Simulation summary

With r2SCAN+rVV10, we obtain for an As dopant on a Se site (next to 3 W) in TaWSe4 (space group P-6m2, No. 187) (under +0.5% of biaxial strain in the (0001) plane, 25% As) a density of states within about 0.4 eV of the Fermi level of 0.587 states/eV per atom.

With PBE, we obtain for W3Ta3B2P2 (space group Amm2, No. 38) a density of states within about 0.4 eV of the Fermi level of 0.509 states/eV per atom.

Calculations on a Ta dopant on a Re site in cubic ReO3 (25% Ta) with rSCAN (remark: doubtful) yield a density of states within about 0.4 eV of the Fermi level of 0.195 states/eV per atom.

With PBE, we obtain for Zr substituting for Nb (site 1 of 4) in TaNb4N5 (space group Amm2) (12.5% Zr) a density of states within about 0.4 eV of the Fermi level of 0.220 states/eV per atom.

Calculations on Ti2NbVSi8 (space group Pmm2, No. 25) with revPBE yield a density of states within about 0.4 eV of the Fermi level of 0.430 states/eV per atom.

Calculations on Pt2Ni2GeSi3 (space group Pm, No. 6) with r2SCAN yield a density of states within about 0.4 eV of the Fermi level of 0.238 states/eV per atom.

Calculations on NbSiC2 (space group P3m1) with PBE yield a density of states within about 0.4 eV of the Fermi level of 0.284 states/eV per atom.

With r2SCAN+rVV10, we obtain for a neutral N vacancy (site 2 of 4) in HfZr2N3 (space group P-3m1) (36-atom cell) a density of states within about 0.4 eV of the Fermi level of 0.280 states/eV per atom.

Calculations on SbOBr3 (space group C2/m, No. 12) with LDA (remark: doubtful: the average over energy may be far from the value at the Fermi level itself, and can even change the other way) yield a density of states within about 0.4 eV of the Fermi level of 0.376 states/eV per atom.

Calculations on SbNbTe4 (space group Pmn2_1, No. 31) with PBEsol yield a density of states within about 0.4 eV of the Fermi level of 0.542 states/eV per atom.

Calculations on a Cl dopant on a S site (site 2 of 6) in TaMo3S6Se2 (space group Pm, No. 6) (1 in 12) with PBE (remark: doubtful) yield a density of states within about 0.4 eV of the Fermi level of 0.153 states/eV per atom.

Calculations on a neutral Hf vacancy in Hf2TaC3 (space group P-3m1, No. 164) (24-atom cell) with LAK yield a density of states within about 0.4 eV of the Fermi level of 0.236 states/eV per atom.

With PBEsol, we obtain for a Cl dopant on a N site (site 1 of 3) in Zr4CN3 (space group P2/m, No. 10) (1 in 12) a density of states within about 0.4 eV of the Fermi level of 0.260 states/eV per atom.

With r2SCAN, we obtain for Co substituting for Ti in NiAs-type TiAs (space group P63/mmc) (under -0.8% of biaxial strain in the (0001) plane, 1 in 18) a density of states within about 0.4 eV of the Fermi level of 0.665 states/eV per atom, a spin polarisation near the Fermi level of 3.30 %, a net spin moment of the cell of 3.503 μB and a largest spin moment on one atom of 1.545 μB.

Calculations on Hf5C2N3 (space group C2/m) with LDA yield a density of states within about 0.4 eV of the Fermi level of 0.232 states/eV per atom.

Calculations on Lu2Zn17 (space group R-3m, No. 166) with PBEsol yield a density of states within about 0.4 eV of the Fermi level of 0.228 states/eV per atom.

Calculations on Zr3Ti4NbN8 (space group Pm, No. 6) with r2SCAN yield a density of states within about 0.4 eV of the Fermi level of 0.381 states/eV per atom.

Calculations on Ta3Pb (space group Pm-3n, No. 223) with revPBE (remark: doubtful) yield a density of states within about 0.4 eV of the Fermi level of 0.875 states/eV per atom.

Calculations on Si7C (space group Cm, No. 8) with r2SCAN yield a density of states within about 0.4 eV of the Fermi level of 0.072 states/eV per atom and an energy of mixing from Si and C in the C2/m structure of 149.6 meV/atom.

Calculations on an O dopant on a C site in Ti2CN (space group R-3m, No. 166) (25% O) with r2SCAN yield a density of states within about 0.4 eV of the Fermi level of 0.340 states/eV per atom.

With PBEsol, we obtain for a Sn dopant on a Si site (next to 9 Si, 2 Ta and 3 W) in Ta2WSi6 (space group C222, No. 21) (16.7% Sn) a density of states within about 0.4 eV of the Fermi level of 0.274 states/eV per atom.

Calculations on a Sc dopant on a Ta site in L12 TaCo3 (space group Pm-3m, No. 221) (1 in 8) with PBEsol yield a density of states within about 0.4 eV of the Fermi level of 1.151 states/eV per atom.

With PBEsol, we obtain for a neutral In vacancy (site 2 of 2) in InSb-IV (space group Cmcm) (24-atom cell) a density of states within about 0.4 eV of the Fermi level of 0.415 states/eV per atom.

Calculations on Cu substituting for Fe in VFeB2 (space group Amm2) (1 in 7) with PBE yield a density of states within about 0.4 eV of the Fermi level of 0.552 states/eV per atom, a spin polarisation near the Fermi level of -4.32 %, a net spin moment of the cell of 10.4 μB and a largest spin moment on one atom of 1.601 μB.